Calculated properties

## YRu4Sn6 (space group I-42m), r2SCAN structure
r2SCAN + SOC + Boltzmann transport with a constant mean free path results
remark: the same calculation in r2SCAN missed its lab check
nH(295 K) from the magnitude of the mean Hall coefficient: 0.987 ×10²² cm⁻³
Hall mobility at 295 K divided by the mean free path in nm: 1.58 cm2/V·s

## H interstitial near where pseudomorphic Al0.25Ga0.75N meets the (0001) face of GaN, 2.5 Å into the Al0.25Ga0.75N from interface 1, the Ga face, (0001), of GaN against Al0.25Ga0.75N, bonded to 1 Ga + 1 N at charge +1, bonded to 1 Al + 2 Ga at charge -1
TASK results
remark: one site in one model; its depth differs with its charge; the same calculation in HSE06 missed its lab check
spacing of the (q/q−1) and (q+1/q) charge transition levels, U_eff = ε(q/q−1) − ε(q+1/q), at q = 0: -1.91 eV

## the gas-phase reaction SnEt → Sn + Et
a collision-limit estimate on ωB97M(2)//PBE0-D3(BJ) results
remark: not checked against measurements; spin-orbit coupling is treated only roughly
log10 of an upper bound on the high-pressure rate constant in s⁻¹ at 200 °C: -3.7
log10 of an upper bound on the high-pressure rate constant in s⁻¹ at 300 °C: -0.3
log10 of an upper bound on the high-pressure rate constant in s⁻¹ at 400 °C: 2.1

## polar orthorhombic (Pca21) HfO2, (001) film, -2% epitaxial strain
DFT-r2SCAN results
remark: not checked against measurements
unit-cell edge length a: 5.142 Å
unit-cell parameter b: 4.929 Å
lattice constant c: 5.125 Å

## CNH2* dissociation into NH2* and C* on the Al/Rh-terminated RhAl(110) surface
r2SCAN+rVV10//rev-vdW-DF2 results
remark: not checked against measurements
ΔrE for separately adsorbed species: 0.83 eV

## ion-pair production in the gas phase (e + GaH3(NH3) → NH3⁺ + GaH3⁻ + e)
B2GP-PLYP-D3(BJ)//ωB97X-D3(BJ) results
remark: not checked against measurements
minimum energy thermochemically required for the reaction at 0 K: 10.66 eV

## gas-phase reaction CoCl2 + SiH4 → CoHCl + SiH3Cl
transition-state theory on r2SCAN-D4//PBE0-D3(BJ) results
remark: not checked against measurements; the saddle lies below the separated products; oxidative addition wasn't searched
log10 of the reaction frequency per molecule (s⁻¹) in 100 Pa of co-reactant at 200 °C: -2.8
log10 of the reaction frequency per molecule (s⁻¹) in 100 Pa of co-reactant at 300 °C: -1.6
log10 of the reaction frequency per molecule (s⁻¹) in 100 Pa of co-reactant at 400 °C: -0.8

## an O vacancy holding two H in amorphous In-Ga-Zn oxide (In:Ga:Zn = 2:1:1), Fermi level at the conduction band minimum, against ½O2 and ½H2
DFT-HSE06 results
remark: a learned potential made the glass; not checked against measurements
root-mean-square deviation of the formation energy from its site average, charge +2: 0.60 eV
root-mean-square deviation of the formation energy from its site average, charge 0: 0.39 eV

## an extra Rh atom in amorphous SiO2, charge +1, Fermi level at mid-gap, mean over cells' lowest sites
DD-PBE0 on r2SCAN geometries results
remark: not checked against measurements; a learned potential made the glass
insertion energy relative to an isolated Rh atom: -2.07 eV

## the gas-phase reaction PtI4 → PtI3 + I
ωB97M-V//PBE0-D3(BJ) results
remark: not checked against measurements; spin-contaminated; the program warned about an electronic state; a species has a lower, rearranged form
BDE at 298 K: 123.8 kJ/mol
Gibbs free energy of reaction at 298 K and 1 bar: 83 kJ/mol
Gibbs free energy of reaction at 500 K and 1 bar: 54 kJ/mol
Gibbs free energy of reaction at 700 K and 1 bar: 25 kJ/mol

## initially clean RuAl(110) after adsorption of 4.0 O atoms per nm², removal of one surface atom as RuO4(g), 1.00 nm² surface cell
rev-vdW-DF2//r2SCAN+rVV10 results
remark: not checked against measurements; an upper bound; r2SCAN+rVV10's magnetism here may be an artefact; this coverage is unstable against its neighbours, or a lower structure was missed
minimum removal energy over the sites sampled, any ligands coming from the surface: 9.91 eV

## amorphous SiO2 with 4.1 OH per nm², reaction [C5H13O2Si]* + Ru(PhEt)(Et-chd) → [C5H13O2Si]Ru(PhEt)* + Et-chd (Ru(PhEt)(Et-chd) = (1-ethyl-1,4-cyclohexadiene)(ethylbenzene)ruthenium) at a full inhibitor layer of trimethoxy(propyl)silane (bound by Si(nPr)(OMe)3 + H* → SiC5H13O2* + CH4O; 2.8 per nm²), less one molecule per cell,, 1.45 nm² cell, gas at 10 Pa
transition-state theory on rev-vdW-DF2//r2SCAN+rVV10 results
remark: not checked against measurements; from a constrained structure, not a true saddle; one patch of a glass that a learned potential made; the constraint may raise the top; the products lie above the transition state; the slab has a lower form; with estimated vibrations
common logarithm of the forward reaction rate coefficient (per second, from the adsorbed state) at 250 °C: -17.9

## the reaction SiI3* → SiI2* + I* on Mo(321)
optB88-vdW//rev-vdW-DF2 results
remark: the same calculation in rev-vdW-DF2 missed its lab check; a reactant or product has no intact minimum; further bonds break past the saddle
energy barrier for the surface reaction from the adsorbed initial state: 0.03 eV

## Pt3Ge (platinum germanide) (space group I4/mcm, #140), cell and coordinates from the r²SCAN meta-GGA
HSE06 + Boltzmann transport with a constant mean free path results
remark: the same calculation in r2SCAN missed its lab check; the lattice has imaginary phonons at 295 K in one or more functionals
ordinary low-field Hall coefficient RH for B ∥ a at 295 K (negative for electrons): 11.6 ×10⁻¹⁰ m³/C
ordinary weak-field Hall coefficient at 295 K with the field along the c axis (negative for electron-like carriers): -49.8 ×10⁻¹⁰ m³/C
directional mean of the ordinary Hall coefficient for ωcτ ≪ 1 at 295 K (RH < 0 for electrons): -8.85 ×10⁻¹⁰ m³/C

## the gas-phase dissociative ionization e⁻ + BiCl3 → BiCl2⁺ + Cl + 2 e⁻
PBE0-D3(BJ)//ωB97X-D3(BJ) results
remark: not checked against measurements
minimum energy thermochemically required for the reaction at 0 K: 11.44 eV

## reaction Ru(acac)3* + O* → Ru(acac)2* + CH3C(O)2CHC(CH3)O* on Ru(10-11), acac: acetylacetonate
RPBE//rev-vdW-DF2 results
remark: close to its periodic image, so may depend on the cell's size; the barrier may be far too high, as the path may not begin at the reactant's lowest pose; only an estimate, as no saddle converged
activation energy Ea (reference: reactants adsorbed separately): 2.28 eV